Q: What does r2SCAN give for triclinic BiYCaSrO$_6$ in P$\bar{1}$ (at 300 K)?
A: The median free path of the heat carriers is 26 nm, the median group velocity of heat-carrying phonons is 3.0 km/s and the median τ of heat-carrying phonons is 6.5 ps.

Q: What does r2SCAN give for AgMnCr4S8 in F-43m (at 600 K)?
A: The median free path of the heat carriers is 53 nm, the median group velocity of heat-carrying phonons is 2.5 km/s and the median τ of heat-carrying phonons is 20 ps.

Task: estimate the r2SCAN result for monoclinic ZnLi$_2$GeS$_4$ in Pc (at 600 K).
Answer: median free path of the heat carriers 49 nm, median group velocity of heat-carrying phonons 2.5 km/s and median τ of heat-carrying phonons 16 ps

Q: What does r2SCAN give for orthorhombic SnCa$_2$ (at 600 K)?
A: The median free path of the heat carriers is 6.4 nm, the median group velocity of heat-carrying phonons is 2.0 km/s and the median τ of heat-carrying phonons is 2.9 ps.

Task: estimate the r2SCAN+rVV10 result for trigonal Pt$_2$Se$_3$S in P$\bar{3}$m1 (at 600 K).
Answer: median free path of the heat carriers 53 nm, median group velocity of heat-carrying phonons 2.4 km/s and median τ of heat-carrying phonons 19 ps

Q: What does r2SCAN give for orthorhombic SnCrAgSe$_4$ in Imma (at 600 K)?
A: The median free path of the heat carriers is 37 nm, the median group velocity of heat-carrying phonons is 1.9 km/s and the median τ of heat-carrying phonons is 15 ps.

Task: estimate the r2SCAN result for rhombohedral ErNaSe$_2$ in R$\bar{3}$m (at 600 K).
Answer: median free path of the heat carriers 7.9 nm, median group velocity of heat-carrying phonons 1.7 km/s and median τ of heat-carrying phonons 4.8 ps

Task: estimate the r2SCAN+rVV10 result for trigonal CdMg$_4$Se$_5$ in P3m1 (at 300 K).
Answer: median free path of the heat carriers 47 nm, median group velocity of heat-carrying phonons 1.8 km/s and median τ of heat-carrying phonons 24 ps

Task: estimate the r2SCAN+U result for tetragonal Co$_2$TeO$_6$ in P4$_2$/mnm (at 600 K).
Answer: median free path of the heat carriers 37 nm, median group velocity of heat-carrying phonons 4.4 km/s and median τ of heat-carrying phonons 8.1 ps

Task: estimate the r2SCAN result for monoclinic GdKP$_4$O$_{12}$ in C2/c (at 300 K).
Answer: median free path of the heat carriers 5.5 nm, median group velocity of heat-carrying phonons 2.3 km/s and median τ of heat-carrying phonons 2.4 ps

Task: estimate the r2SCAN result for rhombohedral Ca$_3$TeO$_6$ in R$\bar{3}$ (at 600 K).
Answer: median free path of the heat carriers 27 nm, median group velocity of heat-carrying phonons 3.3 km/s and median τ of heat-carrying phonons 7.2 ps

Task: estimate the r2SCAN+U result for orthorhombic VAlSr$_2$O$_5$ in Ima2 (at 600 K).
Answer: median free path of the heat carriers 16 nm, median group velocity of heat-carrying phonons 3.3 km/s and median τ of heat-carrying phonons 4.3 ps